{"compound": "zinc blende ZnSe", "system": "In_Zn–Li_Zn, defect charge 0, Cs point symmetry", "method": "RPBE at r²SCAN's lattice", "average distance between the defect Li and its 4 neighbouring Se atoms in a supercell of 64 lattice sites sampled at a single k-point [Å]": 2.424}